Calculated properties

monoclinic HfO₂(1̄11) hydroxylated to 2.3 bridged and 2.3 terminal OH groups/nm², surface Hf atom (bonded to 6 O, and to N of the adsorbate; 1.7 Å below the adsorbate-free surface's top heavy atom; one of 2 alike) beside intact adsorbed Hf(NEtMe)4, at a coverage of 0.76/nm²; HSE06 ΔSCF on r2SCAN+rVV10 geometries (remark: its lab check passed, but had no case like this; its calibration, in a metal, may not carry over; less sure for a transition metal in a compound); Hf 4f7/2 XPS peak position on a binding-energy scale zeroed at the adsorbate-free surface's vacuum level and calibrated with one measured line: 21.27 eV
dried amorphous SiO2, with strained, exposed Si and 1.4 free OH per nm², Hf atom (in F2Hf; bonded to 2 F, and to 3 O of the surface) of reacted HfF4 (split into F2Hf (on O) and 2 × F (on Si)), coverage 0.69 per nm²; HSE06 ΔSCF on r2SCAN+rVV10 geometries (remark: its lab check passed, but had no case like this; one small patch, and a learned potential made the glass; the surface is metastable, as it has a lower form; its calibration, in a metal, may not carry over; other products may be lower; less sure for a transition metal in a compound); Hf 4f7/2 XPS peak position on a binding-energy scale zeroed at the adsorbate-free surface's vacuum level and calibrated with one measured line: 23.18 eV